| Crystal | Case | Functional | Remark | Result |
|---|---|---|---|---|
| wurtzite gallium(III) nitride | vacancy-Mg pair (Vac_Ga–Mg_Ga), charge -1, spin 3/2, about C1 symmetry, nucleus: Ga with 4 N at 1.93 to 1.95 Å, 5.15 Å from the atom with the most spin | PBEsol on HSE06 geometries | - | site spin magnetisation (Voronoi-cell integration) 0.001 electrons |
| amorphous oxide of In and Zn in the atomic ratio 1:3 | Zn atom (bonded to 4 O at 1.93 to 2.02 Å), quenched structure 3, no defects | r2SCAN with semicore states | such values missed their lab check; a learned potential made the glass; the sign means little, as η is near 1 | C_Q (e²qQ/h) of ⁶⁷Zn 14.3 MHz |